DFT results

Formula; Symmetry; Functional; Remark; E_form [eV per atom]
Ga2Al2AsSb3; P3m1; rev-vdW-DF2; doubtful: it includes the strain energy of another functional's geometry; -0.16